Computed values

Formula & Space group & Method & Result \\
\hline
ScCdIO6 & P-31c, trigonal & r2SCAN & calculated least direct gap with spin-orbit coupling 2.78 eV \\
Pt3MnSr2Sb4 & P-4m2, tetragonal & r2SCAN & field gradient Vzz (Sr) 1.47 ×10²¹ V/m²; field gradient's asymmetry (Sr) 0.42; quadrupole coupling size (Sr) 10.9 MHz; highest NQR line (Sr) 1.78 MHz; field gradient Vzz (Mn) -0.49 ×10²¹ V/m²; field gradient's asymmetry (Mn) 0.00 \\
YFeO3 & C2/m & r2SCAN+U & electron mass (along a) 6.3 m_e; electron mass (along b) 31 m_e \\
Pt3Ca2Ge5 & Ibam, orthorhombic & r2SCAN & colour CIELAB (L*) 76; colour CIELAB (a*) 2; colour CIELAB (b*) 3; colour CIELAB (C*) 4 \\
Ni3La2As4 & P-4m2, tetragonal & r2SCAN & interband ε2 (0.5 eV) 32; interband ε2 (0.75 eV) 28; interband ε2 (1 eV) 25; interband ε2 (1.25 eV) 19; interband ε2 (1.5 eV) 20; interband ε2 (2 eV) 14 \\
GaRb2Te3O12 & R-3m, rhombohedral & r2SCAN & electrons per atom (filled shells, Te 5s) 0.7; band centre from the Fermi level (filled shells, Te 5s) -9.77 eV; electrons per atom (filled shells, Te 5p) 1.3; band centre from the Fermi level (filled shells, Te 5p) -5.70 eV; electrons per atom (filled shells, O 2p) 5.0; band centre from the Fermi level (filled shells, O 2p) -2.39 eV \\
Mo3BaTe3 & P63/m, hexagonal & r2SCAN+rVV10 & reflectance (450 nm) 43 %; reflectance (550 nm) 41 %; reflectance (633 nm) 39 %; reflectance (650 nm) 39 % \\
Zr2RhGa8 & P4/mmm & r2SCAN & reflectance (450 nm) 53 %; reflectance (550 nm) 55 %; reflectance (633 nm) 55 %; reflectance (650 nm) 55 % \\
Al2InSc5 & I4/mcm, tetragonal & r2SCAN & states at the Fermi level 0.71 per eV per atom \\
C6H8Br2Cl4N4Pd & C2/c, monoclinic & r2SCAN+rVV10 & electron density of states mass 8.2 m_e; effective density of conduction states at 300 K 5.9e+20 per cm³; distance to the next conduction band 0.00 eV; hole mass 43 m_e; hole density of states mass 15 m_e; effective density of valence states at 300 K 1.4e+21 per cm³ \\
C15H9NO4S & P-1, triclinic & r2SCAN+rVV10 & electron mass (at 12° from a) 1.9 m_e; electron mass (at 9° from b) 3.1 m_e \\
C12H7Cl3 & Cc, monoclinic & r2SCAN+rVV10 & hole mass (along a) 1.3 m_e; hole mass (normal to the ab plane) 24 m_e \\
ZrAlBr7 & Pc, monoclinic & r2SCAN+rVV10 shifted to the HSE06 gap & onset of direct absorption at 1 per μm 4.25 eV; calculated onset above band gap 0.02 eV; onset of direct absorption at 10 per μm 4.32 eV; direct absorption at 589 nm 0.00 per μm; efficiency of an ideal solar cell 0.5 μm thick by direct absorption 0.0 % \\
Cd3Na5F12 & P-62m, hexagonal & HSE06 & calculated band gap 0.0 eV \\
BiNb & Pmma, orthorhombic & r2SCAN+rVV10 & mean Bader basin volume (Nb) 17.7 Å³; mean Bader basin volume (Bi) 32.7 Å³ \\
CuMn4Zr5 & P4/mmm, tetragonal & r2SCAN & field gradient Vzz (Cu) -1.35 ×10²¹ V/m²; field gradient's asymmetry (Cu) 0.00; quadrupole coupling size (Cu) 7.18 MHz; highest NQR line (Cu) 3.59 MHz \\